rev-vdW-DF2//r2SCAN+rVV10 run on solid ZnO (space group P63mc), etch reaction ZnO(s) + 2 HCOOH(g) → Zn(HCOO)2(g) + H2O(g) (remark: only r2SCAN+rVV10 has a lab check's verdict) finished: overall reaction energy, normalised to the number of atoms removed = 0.74 eV
rev-vdW-DF2 run on reaction O2* → 2 O* on Si-terminated hexagonal MoSi2(10-11) (remark: this method missed its lab check; it probably has a faster way to split) finished: energy barrier for the surface reaction from the adsorbed initial state = 0.01 eV, saddle-point energy with respect to the gaseous reactant = -2.84 eV
r2SCAN molecular dynamics run on cubic SiGe (space group #216), PKA on the Ge sublattice, bonded to 4 Si, 144-atom cell at 0 K, kicked about 3° off [111], 68° from pointing at a bonded neighbour, on a line that passes 2.1 Å from the Si atom 4.1 Å ahead (remark: not checked against measurements; from the kinematics of one head-on collision with a free atom) finished: minimum hydrogen ion kinetic energy to reach the recoil threshold for any stable defect = 231 eV, minimum helium ion kinetic energy to reach the recoil threshold for any stable defect = 63.1 eV, minimum boron ion kinetic energy to reach the recoil threshold for any stable defect = 27.7 eV, minimum fluorine ion kinetic energy to reach the recoil threshold for any stable defect = 19.0 eV, minimum argon ion kinetic energy to reach the recoil threshold for any stable defect = 13.7 eV, minimum arsenic ion kinetic energy to reach the recoil threshold for any stable defect = 12.5 eV
DD-PBE0 on r2SCAN geometries run on additional molybdenum atom in the amorphous Si2N2O matrix, charge +3, Fermi level at mid-gap, mean over cells' lowest sites (remark: not checked against measurements; a learned potential made the glass; the guest binds to a flaw of the glass in some cells) finished: solution energy relative to an isolated Mo atom = 0.67 eV
ωB97M-V//ωB97X-D3(BJ) run on gaseous Rh(Me-amd)2, name: bis(N,N'-dimethylacetamidinato)rhodium (remark: not checked against measurements; a ground state's spin is unsure; spin-contaminated) finished: adiabatic ionization energy = 6.46 eV
RPBE on r2SCAN geometries run on Pt (space group Fm-3m), W on Pt's site at the intrinsic stacking fault on (111) (remark: not checked against measurements) finished: segregation energy at the site closest to the fault plane (negative = bound) = -0.055 eV
scalar-relativistic ωB97M-V run on an isolated pair of neutral Rh and Ag atoms, lowest electronic state found, relative to the separate atoms (remark: not checked against measurements) finished: interaction potential at an internuclear distance of 0.35 Å = 8365.0 eV, interaction potential at an internuclear distance of 0.4 Å = 5731.1 eV, interaction potential at an internuclear distance of 0.45 Å = 4096.7 eV, interaction potential at an internuclear distance of 0.5 Å = 3028.2 eV, interaction potential at an internuclear distance of 0.6 Å = 1728.6 eV, interaction potential at an internuclear distance of 0.7 Å = 993.4 eV
DFT (r2SCAN) run on In-Zn-O in the amorphous phase (In:Zn at. ratio 1:5), Zn atom (bonded to 4 O; 3.99 Å from the defect) (the lower in shift of 2 such) at interstitial H (charge -1; as H on metal; nearest metals Zn at 1.6 Å, Zn at 1.7 Å, Zn at 2.7 Å, Zn at 2.7 Å and Zn at 2.8 Å) (remark: not checked against measurements; a learned potential made the glass; usually not the lowest form at this charge; without the cell's charged background, about 0.2 eV higher per unit of positive charge; with the core hole its sign may differ) finished: initial-state ΔBE(Zn 1s) vs. the Zn mean in the defect-free film = 0.15 eV, Zn 1s binding energy shift without final-state effects, relative to the same atom in the absence of the defect = -0.17 eV
r2SCAN+rVV10 run on α-cristobalite SiO2(101) surface carrying 4.9 fluorine atoms per nm² that has then adsorbed 1.2 HF per nm², 1.63 nm² cell (remark: a rebuilt layer, which a real surface needn't reach; from a provisional projection) finished: mean ICOHP of the intact Si–O back bonds before modification, for surface Si bonded to 1 F of the added atoms = -9.09 eV, mean ICOHP per intact Si–O back bond in the modified surface, surface Si carrying 1 added F = -9.26 eV
r2SCAN ΔSCF run on amorphous InGaZnO4 generated with a cooling rate of 3 K/ps, O atom (neighbours Ga at 1.78 Å (which has 4 O), Zn at 1.92 Å (4 O), Zn at 1.95 Å (5 O); 2.55 Å from the defect) at an O vacancy holding one H (charge -1; as H on metal; the missing O was bonded to 2 In, 1 Ga and 1 Zn; nearest metals Zn at 1.7 Å, Ga at 1.7 Å, In at 2.0 Å, In at 2.3 Å and Zn at 3.2 Å) (remark: not checked against measurements; a learned potential made the glass; it may ionize in a larger cell; metals trap two of the electrons, and in HSE06 such forms are almost never as stable as charge +1; without the cell's charged background, about 0.2 eV higher per unit of positive charge) finished: ΔBE(O 1s) relative to the O mean in the defect-free film = -0.53 eV
DFT (r2SCAN) run on fluorine substituting for oxygen in amorphous indium gallium zinc oxide (In:Ga:Zn = 3:1:2), at an O site originally bonded to Zn at 1.96 Å, Zn at 2.05 Å, In at 2.11 Å, In at 2.31 Å, Fermi level at the conduction band minimum, against ½F2 and ½O2 (remark: a learned potential made the glass; not checked against measurements; one site in one model) finished: formation energy at charge +1 = -1.64 eV
HSE06 ΔSCF on r2SCAN+rVV10 geometries run on gaseous bis(1-dimethylamino-2-methyl-2-propoxo)germanium (Ge(dmamp)2), O atom (bonded to C and Ge; O-C 1.41 Å, O-Ge 1.85 Å), isolated molecule finished: O 1s XPS binding energy on the vacuum scale with single-line experimental calibration = 535.52 eV, O 1s core-level shift with respect to O bound to 2 H atoms in gaseous H2O = -4.38 eV
hybrid DFT (HSE06) run on wurtzite GaN (space group #186), cadmium substituting for gallium (remark: may be too deep; not checked against measurements) finished: zero-phonon energy for electron capture at a centre of charge 0 = 2.71 eV, Franck-Condon shift d_FC for capture of an electron by a center of charge 0 = 0.37 eV, avg. phonon energy (e⁻ capture at q = 0) = 61 meV, lower bound on the Huang–Rhys factor S for electron capture in charge state 0 = 6.0, classical energy barrier to non-radiative electron capture by the defect in charge state 0 = 3.74 eV, vertical emission energy for radiative electron capture by the 0 state = 2.34 eV
DFT (r2SCAN) run on amorphous phase of In-Ga-Zn-O with 1:1:4 cation stoichiometry, O atom (bonded to 4 Zn; to 3 Zn without the defect; 3.77 Å from the defect) at interstitial H (charge +1; as a hydroxyl; nearest metals Zn at 2.3 Å, Zn at 2.4 Å, Zn at 2.4 Å, Zn at 2.6 Å and Zn at 2.7 Å) (remark: not checked against measurements; a learned potential made the glass; includes a lasting rearrangement of the glass; without the cell's charged background, about 0.2 eV higher per unit of positive charge; with the core hole its sign may differ) finished: initial-state ΔBE(O 1s) vs. the O mean in the defect-free film = -0.35 eV, O 1s binding energy shift without final-state effects, relative to the same atom in the absence of the defect = 0.16 eV
DFT (r2SCAN) run on orthorhombic CrB4 (space group #58), r2SCAN structure, axes c < a < b finished: product of bulk resistivity and electron mean free path for current along a, with constant mean free path = 31.7 ×10⁻¹⁶ Ω m², ρ₀λ product along b (constant mean free path approximation) = 40.6 ×10⁻¹⁶ Ω m², ρ₀λ product along c (constant mean free path approximation) = 111 ×10⁻¹⁶ Ω m², resistivity-mean free path product ρλ in the constant-λ approximation (from the orientationally averaged conductivity) = 46.1 ×10⁻¹⁶ Ω m²
r2SCAN-D4//ωB97X-D3(BJ) run on process e⁻ + SnCl3(NH2) → SnCl3⁻ + NH2 (DEA, gas phase) (remark: not checked against measurements) finished: thermochemical threshold at 0 K = -1.21 eV